Computed values

Formula  System  Functional  Remark  Result
CH3OH adsorbed on Ir(211) precovered with 12.8 F per nm²  1.09 nm² cell  optB88-vdW//rev-vdW-DF2  the same calculation in rev-vdW-DF2 missed its lab check on clean surfaces  adsorption energy ΔE_ads (exothermic negative) -1.70 eV; adsorption energy difference from the bare surface (positive if weaker) -0.76 eV
O2(ads) on Ni2Al3(10-11) with Al termination  -  optB88-vdW//rev-vdW-DF2  the same calculation in rev-vdW-DF2 missed its lab check; some starts fell apart, so it may be short-lived  adsorption energy ΔE_ads (exothermic negative) -4.12 eV; formation energy w.r.t. H2O(g) + H2(g) 0.65 eV